Calculated properties

With PBEsol, we obtain for RhPt2CuNi4 (space group I4/mmm) an average volume per atom of 12 Å³/atom. With HSE06, we obtain for La2ZnGa3Al4 (space group P-4m2) a N(E) within ~0.4 eV of EF of 0.340 states/eV per atom. Calculations on the Re_Bi defect in tetradymite-type Bi2Se2Te (1 out of 14) with DD-r2SCANH yield a net μ_spin per cell of 2 μ_B and a largest atomic spin magnetic moment of 1.558 μ_B. Calculations on Nb3TiC2Ge2 (space group P3m1) with PBEsol yield a compression modulus of 194 GPa.